Computed values

Mg2YPt9 [P4/mmm], Ag substituting for Mg, 1 in 4
functional: DFT-HSE06
remark: doubtful: it includes the strain energy of another functional's geometry
energy of substitution: 2.92 eV

TaFeSi [Pnma]
functional: PET-OMat-S (machine-learned potential)
volume per atom: 13.4 Å^3/atom